We ran DFT (r2SCAN) on neutral hafnium on the scandium site (HfSc) in ScHf2Pt2 (P4/mbm) (30-atom cell) and found that its mean radial displacement of the defect's first coordination shell (positive outward) is -0.027 angstrom and its displacement d_max of the most displaced host atom is 0.047 angstrom.